Simulation summary

NbO$_{8}$V$_{3}$ (space group No. 8) / r²SCAN+U / elastic constant C$_{46}$: -8.4 GPa
Ba$_{5}$Bi$_{2}$Si (space group No. 62) / r²SCAN + spin-orbit coupling / spin splitting of the valence band: 0.00 meV / k-linear spin-splitting coefficient of the valence band: 0.00 eV Å / conduction band spin-splitting energy: 0.00 meV / linear spin-splitting coefficient of the conduction band: 0.00 eV Å
B$_{5}$O$_{10}$TbZn (space group No. 14) / HSE06 (remark: 4f levels left out) / calculated VBM–CBM gap: 7.28 eV
Bi$_{2}$O$_{6}$ZnZr (space group No. 146) / r2SCAN / EFG tensor eigenvalue V$_{zz}$ for Zn: 4.43 ×10²¹ V/m² / zinc electric field gradient (EFG) asymmetry parameter: 0.00 / magnitude of C$_{Q}$(Zn): 13.1 MHz / position of the highest-frequency peak in the zinc NQR spectrum: 3.92 MHz / EFG tensor eigenvalue V$_{zz}$ for Zr: 6.98 ×10²¹ V/m² / zirconium electric field gradient (EFG) asymmetry parameter: 0.00
La$_{4}$N$_{2}$O$_{3}$ (space group No. 12) / r2SCAN / elastic constant C$_{46}$: 9.2 GPa
PtS$_{4}$U$_{2}$ (space group No. 43) / HSE06 / calculated VBM–CBM gap: 1.46 eV
NpO$_{6}$Rb$_{6}$ (space group No. 148) / r²SCAN+U / absolute difference between majority- and minority-spin VBM energies: 0.11 eV / width of the fully spin-polarized energy window above the CBM: 0.00 eV
KC2O4N5·2H2O (space group P1) / r²SCAN+rVV10 / nearest-neighbour O–H distance: 0.97 Å / nearest-neighbour O–N distance: 1.22 Å / nearest-neighbour C–N distance: 1.33 Å / distance between nearest nitrogen atoms: 1.34 Å / nearest-neighbour K–O distance: 2.67 Å
Ca4Rh2Ag (space group I4/mmm) / r2SCAN / ρλ product along the least favorable axis: 20.1 ×10⁻¹⁶ Ω m²
AgBr$_{6}$Ce (space group No. 2) / HSE06 / calculated E$_{g}$^dir: 1.01 eV
La$_{4}$PdPt$_{2}$ (space group No. 12) / r2SCAN / elastic constant C$_{44}$: 18.6 GPa / elastic constant C$_{55}$: 14.2 GPa / elastic constant C$_{66}$: 13.9 GPa / elastic constant C$_{15}$: 3.8 GPa / elastic constant C$_{25}$: -4.1 GPa / elastic constant C$_{35}$: 1.8 GPa
MnFeSi (space group Pnma) / r2SCAN / EFG tensor eigenvalue V$_{zz}$ for Si: -2.23 ×10²¹ V/m² / silicon electric field gradient (EFG) asymmetry parameter: 0.57